## CsVN2 in Fd-3m
r2SCAN meta-GGA results
mean electron effective mass: 0.26 m_e

## SrTe2 in I4/mcm, neutral Li at an interstitial site, 48-atom cell, Te-rich
r2SCAN meta-GGA results
formation energy: -0.32 eV

## (110) PtGaGe surface in F-43m, 4.2 Å film
v2-sregTM results
remark: doubtful
work function: 4.66 eV

## γ-Ba4Ta2O9 in P63/m, substitutional Sn impurity at the Ta site, 1 in 4
HSE06 hybrid DFT results
computed widest gap near the Fermi level: 4.856 eV
computed gap between filled and empty levels: 0.297 eV
net spin moment of the cell: 1 μB
largest spin moment on one atom: 0.209 μB

## Rb2CuAuIBr5 in Fmm2
HSE06 hybrid DFT results
remark: doubtful: the cell and its end members may not have kept one structure
energy of mixing from Rb2CuAuI6 and Rb2CuAuBr6 in the I4/mmm structure: -3.046 meV/atom

## Zr2Sn2S5Se3 in P3m1, P substituting for S (site 4 of 5), 1 in 20
HSE06+D3(BJ) results
computed widest gap near the Fermi level: 0.489 eV
computed gap between filled and empty levels: 0.377 eV
net spin moment of the cell: 1 μB
largest spin moment on one atom: 0.426 μB

## RhPoBr, sheet
DFT-LDA results
ionization energy: 5.22 eV

## Cs2AgAuCl2Br4 in I4/mmm, substitutional I impurity at the Cl site, 1 in 8
r2SCAN meta-GGA results
lattice constant a: 7.686 Å
lattice constant c: 11.42 Å
mean distance from the doped site to its nearest neighbour: 2.654 Å
change in volume per atom: 1.804 %

## Pd4Cu in I4/mmm
BEEF-vdW results
density of states within about 0.2 eV of the Fermi level: 1.642 states/eV per atom

## NiCu2Sn4 in R-3m
DFT-LDA results
remark: doubtful: it includes the strain energy of another functional's geometry
formation energy: 0.00 eV/atom

## Sc4Rh2CuZn in R-3m, neutral Sc vacancy (8-fold site), 32-atom cell
r2SCAN+D3(BJ) results
density of states within about 0.4 eV of the Fermi level: 0.612 states/eV per atom

## BaHfS3 in Cmmm, I substituting for S (6-fold site), 1 in 18
MACE-MPA-0+D3(BJ) (machine-learned potential) results
substitution energy: 0.67 eV